Computed values

With HSEsol, we obtain for rhombohedral NiCu3Al3(11-20) (space group R3m, no. 160) (t_film = 5.4 Å) an average DOS within approximately ±0.2 eV of the Fermi level of 0.306 states/eV per atom.
With r2SCAN meta-GGA, we obtain for monoclinic Pd5Au(100) (space group C2/m, no. 12) (t_film = 6.8 Å) an average DOS within approximately ±0.2 eV of the Fermi level of 1.983 states/eV per atom.
With optB88-vdW, we obtain for the (10-11) surface of Co3Cu2 (space group R-3m) (4.3 Å film) an average DOS within approximately ±0.2 eV of the Fermi level of 1.068 states/eV per atom, a spin polarization ratio near the Fermi energy of -72.05 % and a maximum local spin moment of 1.826 μB.
Calculations on trigonal Pt3CuAl6(11-20) (space group P3m1, no. 156) (t_film = 6.3 Å) with optB88-vdW (remark: doubtful) yield an average DOS within approximately ±0.2 eV of the Fermi level of 0.384 states/eV per atom.
Calculations on a sheet of monoclinic ordered ZrSe0.75Te1.25 (space group Pm, no. 6) (2-layer-thick film) with r2SCAN+D3(BJ) (remark: doubtful: the average over energy may be far from the value at the Fermi level itself, and can even change the other way) yield an average DOS within approximately ±0.2 eV of the Fermi level of 0.144 states/eV per atom.
With mBEEF, we obtain for PdCu4 (space group C2/m) an average DOS within approximately ±0.2 eV of the Fermi level of 0.307 states/eV per atom.
With r2SCAN+rVV10, we obtain for orthorhombic Rh2Ni3 (space group Immm, no. 71) an average DOS within approximately ±0.2 eV of the Fermi level of 0.961 states/eV per atom, a spin polarization ratio near the Fermi energy of -62.06 % and a maximum local spin moment of 0.944 μB.
Calculations on monoclinic AuSn2(001) (space group C2/c, no. 15) (t_film = 8.6 Å) with HISS yield an average DOS within approximately ±0.2 eV of the Fermi level of 0.446 states/eV per atom.